| crystal | case | functional | remark | result |
|---|---|---|---|---|
| initially clean monoclinic ZrO₂(1̄11) with 3.0 O atoms per nm² replaced by S | reaction O(surface) + H2S(g) → S(surface) + H2O(g), 1.33 nm² cell | HSE06//r2SCAN+rVV10 | not checked against measurements | mean reaction energy (from zero up to this coverage) -0.23 eV; mean reaction energy (from 1.5 per nm² up to this coverage) 0.02 eV |
| clean Mo(110) surface after uptake of 3.6 N atoms/nm² | reaction NH3(g) → N(surface) + 3/2 H2(g), 0.84 nm² cell | rev-vdW-DF2//r2SCAN+rVV10 | r2SCAN+rVV10 missed its lab check | mean reaction energy (from zero up to this coverage) -1.04 eV |
| rearranged form of bare monoclinic HfO2(001), after replacing 11.4 O per nm² by S | reaction O(surface) + 1/2 S2(g) → S(surface) + 1/2 O2(g), 1.05 nm² cell | r2SCAN+rVV10 | not checked against measurements; a rebuilt layer, which a real surface needn't reach | mean reaction energy (from zero up to this coverage) 2.05 eV |
| Si(111), with one H on each top Si atom, after replacing 0.9 H per nm² by Br | reaction H(surface) + HBr(g) → Br(surface) + H2(g), 1.15 nm² cell | RPBE//r2SCAN+rVV10 | r2SCAN+rVV10 missed its lab check on metals | mean reaction energy (from zero up to this coverage) -0.69 eV |
| Cl/β-Si₃N₄(101̄0) (9.1 adatoms per nm² on the initially bare surface) | reaction HCl(g) → Cl(surface) + 1/2 H2(g), 1.32 nm² cell | RPBE//r2SCAN+rVV10 | not checked against measurements; a rebuilt layer, which a real surface needn't reach | mean reaction energy (from zero up to this coverage) -0.24 eV |
| rearranged form of bare C54-TiSi2(001), after adsorbing 0.6 H per nm² | reaction 1/2 H2(g) → H(surface), 1.57 nm² cell | r2SCAN+rVV10 | not checked against measurements | mean reaction energy (from zero up to this coverage) -0.37 eV |
| initially bare W(110), after adsorbing 21.2 H per nm² | reaction 1/2 H2(g) → H(surface), 0.85 nm² cell | r2SCAN+rVV10 | this method missed its lab check | mean reaction energy (from zero up to this coverage) -0.61 eV; mean reaction energy (from 14.2 per nm² up to this coverage) -0.19 eV |
| 4H-SiC(0001), with one H on each top Si atom, after replacing 6.1 H per nm² by F | reaction H(surface) + HF(g) → F(surface) + H2(g), 0.98 nm² cell | RPBE//r2SCAN+rVV10 | r2SCAN+rVV10 missed its lab check on metals; on the hexagonally stacked one of this polytype's two terraces | mean reaction energy (from zero up to this coverage) -1.09 eV; mean reaction energy (from 3.1 per nm² up to this coverage) -1.07 eV |
| hydroxylated α-Al₂O₃(0001) with 15.3 × 10¹⁴ bridging OH cm⁻², after replacing 10.2 × 10¹⁴ OH cm⁻² by Br | reaction OH(surface) + HBr(g) → Br(surface) + H2O(g), 1.37 nm² cell | HSE06//r2SCAN+rVV10 | not checked against measurements; a rebuilt layer, which a real surface needn't reach | mean reaction energy (from zero up to this coverage) 0.44 eV; mean reaction energy (from 5.1 per nm² up to this coverage) 0.52 eV |
| fluorine-modified α-quartz SiO₂(0001), obtained from the bare siloxane-terminated surface by replacing 7.0 O/nm² with 2 F apiece | reaction O(surface) + 2 HF(g) → 2 F(surface) + H2O(g), 1.44 nm² cell | rev-vdW-DF2//r2SCAN+rVV10 | not checked against measurements; a rebuilt layer, which a real surface needn't reach | mean reaction energy (from zero up to this coverage) -1.30 eV; mean reaction energy (from 4.9 per nm² up to this coverage) -0.70 eV |
| clean Cu(110) surface after uptake of 5.6 N atoms/nm² | reaction NH3(g) → N(surface) + 3/2 H2(g), 0.72 nm² cell | rev-vdW-DF2//r2SCAN+rVV10 | r2SCAN+rVV10 missed its lab check; a rebuilt layer, which a real surface needn't reach | mean reaction energy (from zero up to this coverage) 1.43 eV |
| bare AlN(101̄0) following hydrogen adsorption, 8.6 × 10¹⁴ cm⁻² H added | reaction 1/2 H2(g) → H(surface), 0.93 nm² cell | HSE06//r2SCAN+rVV10 | not checked against measurements | mean reaction energy (from zero up to this coverage) -0.89 eV; mean reaction energy (from 6.5 per nm² up to this coverage) -0.94 eV |